First-principles data

At the r2SCAN+rVV10 level, the Sr-Ca-Bi compound Sr2CaBi2 [P-3m1, trigonal] shows a mean atoms-in-molecules (AIM) basin volume for Sr of 23.1 Å3, a mean atoms-in-molecules (AIM) basin volume for Ca of 18.0 Å3 and a mean atoms-in-molecules (AIM) basin volume for Bi of 63.3 Å3.
At the r²SCAN level, Sc3Ag2Zn4 [C2/m] shows a mean atoms-in-molecules (AIM) basin volume for Sc of 12.0 Å3, a mean atoms-in-molecules (AIM) basin volume for Ag of 23.9 Å3 and a mean atoms-in-molecules (AIM) basin volume for Zn of 19.1 Å3.
According to r²SCAN, the Sr-Pt-Ga-Al compound SrPt4Ga2Al [R-3m, rhombohedral] has a mean atoms-in-molecules (AIM) basin volume for Sr of 19.0 Å3, a mean atoms-in-molecules (AIM) basin volume for Pt of 23.7 Å3, a mean atoms-in-molecules (AIM) basin volume for Ga of 13.7 Å3 and a mean atoms-in-molecules (AIM) basin volume for Al of 4.4 Å3.
At the r2SCAN+U level, PbMnO3 (lead manganese oxide) [C2/c, monoclinic] shows a mean atoms-in-molecules (AIM) basin volume for Pb of 18.4 Å3, a mean atoms-in-molecules (AIM) basin volume for Mn of 6.6 Å3 and a mean atoms-in-molecules (AIM) basin volume for O of 11.3 Å3.
According to r²SCAN, the Ru-Rh-Al compound RuRhAl2 [Fm-3m, cubic] has a mean atoms-in-molecules (AIM) basin volume for Ru of 21.7 Å3, a mean atoms-in-molecules (AIM) basin volume for Rh of 21.1 Å3 and a mean atoms-in-molecules (AIM) basin volume for Al of 4.9 Å3.
According to r²SCAN, the Ti-Zn compound Ti3Zn5 [Cmmm, orthorhombic] has a mean atoms-in-molecules (AIM) basin volume for Ti of 12.0 Å3 and a mean atoms-in-molecules (AIM) basin volume for Zn of 17.0 Å3.
At the r²SCAN level, the Ni-Rh-Pt compound Ni3RhPt2 [P4/mmm, tetragonal] shows a mean atoms-in-molecules (AIM) basin volume for Ni of 10.1 Å3, a mean atoms-in-molecules (AIM) basin volume for Rh of 14.7 Å3 and a mean atoms-in-molecules (AIM) basin volume for Pt of 16.2 Å3.
At the r²SCAN level, the Y-Ir-Au-Zn compound Y3IrAu2Zn3 [P-62m, hexagonal] shows a mean atoms-in-molecules (AIM) basin volume for Y of 15.6 Å3, a mean atoms-in-molecules (AIM) basin volume for Ir of 25.8 Å3, a mean atoms-in-molecules (AIM) basin volume for Au of 29.8 Å3 and a mean atoms-in-molecules (AIM) basin volume for Zn of 16.6 Å3.
According to r2SCAN+U, Na3Co(AsO4)(CO3) [P21] has a mean atoms-in-molecules (AIM) basin volume for Na of 8.5 Å3, a mean atoms-in-molecules (AIM) basin volume for Co of 9.9 Å3, a mean atoms-in-molecules (AIM) basin volume for C of 3.5 Å3, a mean atoms-in-molecules (AIM) basin volume for As of 7.7 Å3 and a mean atoms-in-molecules (AIM) basin volume for O of 15.8 Å3.
According to r²SCAN, the Ti-Zn-Ga compound Ti4Zn5Ga2 [P2/m, monoclinic] has a mean atoms-in-molecules (AIM) basin volume for Ti of 12.1 Å3, a mean atoms-in-molecules (AIM) basin volume for Zn of 17.1 Å3 and a mean atoms-in-molecules (AIM) basin volume for Ga of 17.8 Å3.
At the r²SCAN level, Cu3Te2Se [Imm2, orthorhombic] shows a mean atoms-in-molecules (AIM) basin volume for Cu of 15.5 Å3, a mean atoms-in-molecules (AIM) basin volume for Te of 32.7 Å3 and a mean atoms-in-molecules (AIM) basin volume for Se of 26.9 Å3.
At the r²SCAN level, the La-Au-Zn compound La8Au2Zn [C2/m, monoclinic] shows a mean atoms-in-molecules (AIM) basin volume for La of 29.7 Å3, a mean atoms-in-molecules (AIM) basin volume for Au of 36.2 Å3 and a mean atoms-in-molecules (AIM) basin volume for Zn of 32.9 Å3.
According to r²SCAN, LaRhGa [Pnma] has a mean atoms-in-molecules (AIM) basin volume for La of 21.9 Å3, a mean atoms-in-molecules (AIM) basin volume for Rh of 22.7 Å3 and a mean atoms-in-molecules (AIM) basin volume for Ga of 17.9 Å3.
According to r²SCAN, ErCuP2 [Pnma] has a mean atoms-in-molecules (AIM) basin volume for Er of 14.5 Å3, a mean atoms-in-molecules (AIM) basin volume for Cu of 11.6 Å3 and a mean atoms-in-molecules (AIM) basin volume for P of 20.1 Å3.
According to r2SCAN+rVV10, Sc2PTe2 [R-3m, rhombohedral] has a mean atoms-in-molecules (AIM) basin volume for Sc of 11.0 Å3, a mean atoms-in-molecules (AIM) basin volume for P of 28.2 Å3 and a mean atoms-in-molecules (AIM) basin volume for Te of 38.1 Å3.
According to r²SCAN, the Hf-Ni compound Hf3Ni [Cmcm, orthorhombic] has a mean atoms-in-molecules (AIM) basin volume for Hf of 19.0 Å3 and a mean atoms-in-molecules (AIM) basin volume for Ni of 19.7 Å3.
At the r²SCAN level, La2Zr2O7 (lanthanum zirconium oxide) [C2/m, monoclinic] shows a mean atoms-in-molecules (AIM) basin volume for La of 20.3 Å3, a mean atoms-in-molecules (AIM) basin volume for Zr of 12.2 Å3 and a mean atoms-in-molecules (AIM) basin volume for O of 19.3 Å3.
At the r²SCAN level, NaLa2SbO6 [R-3] shows a mean atoms-in-molecules (AIM) basin volume for Na of 7.1 Å3, a mean atoms-in-molecules (AIM) basin volume for La of 19.0 Å3, a mean atoms-in-molecules (AIM) basin volume for Sb of 8.6 Å3 and a mean atoms-in-molecules (AIM) basin volume for O of 14.0 Å3.
At the r2SCAN+U level, La3LuCu2O8 (lanthanum lutetium copper oxide) [P4mm, tetragonal] shows a mean atoms-in-molecules (AIM) basin volume for La of 17.6 Å3, a mean atoms-in-molecules (AIM) basin volume for Lu of 12.2 Å3, a mean atoms-in-molecules (AIM) basin volume for Cu of 12.0 Å3 and a mean atoms-in-molecules (AIM) basin volume for O of 12.8 Å3.
According to r2SCAN+U, RaFeRuO6 [P312] has a mean atoms-in-molecules (AIM) basin volume for Ra of 29.4 Å3, a mean atoms-in-molecules (AIM) basin volume for Fe of 6.4 Å3, a mean atoms-in-molecules (AIM) basin volume for Ru of 10.0 Å3 and a mean atoms-in-molecules (AIM) basin volume for O of 14.3 Å3.
At the r²SCAN level, Sr2LaBiO6 (strontium lanthanum bismuth oxide) [C2/m, monoclinic] shows a mean atoms-in-molecules (AIM) basin volume for Sr of 17.9 Å3, a mean atoms-in-molecules (AIM) basin volume for La of 18.2 Å3, a mean atoms-in-molecules (AIM) basin volume for Bi of 12.5 Å3 and a mean atoms-in-molecules (AIM) basin volume for O of 15.7 Å3.
At the r²SCAN level, SrY(BO3)2 [R-3] shows a mean atoms-in-molecules (AIM) basin volume for Sr of 17.3 Å3, a mean atoms-in-molecules (AIM) basin volume for Y of 12.5 Å3, a mean atoms-in-molecules (AIM) basin volume for B of 1.6 Å3 and a mean atoms-in-molecules (AIM) basin volume for O of 16.7 Å3.
According to r²SCAN, the Sc-In-Bi compound Sc5In2Bi [I4/mcm, tetragonal] has a mean atoms-in-molecules (AIM) basin volume for Sc of 14.9 Å3, a mean atoms-in-molecules (AIM) basin volume for In of 35.8 Å3 and a mean atoms-in-molecules (AIM) basin volume for Bi of 42.1 Å3.
At the r²SCAN level, SrCa2Cu2Si2 (strontium calcium copper silicide) [R-3m, rhombohedral] shows a mean atoms-in-molecules (AIM) basin volume for Sr of 19.7 Å3, a mean atoms-in-molecules (AIM) basin volume for Ca of 16.4 Å3, a mean atoms-in-molecules (AIM) basin volume for Cu of 22.2 Å3 and a mean atoms-in-molecules (AIM) basin volume for Si of 32.6 Å3.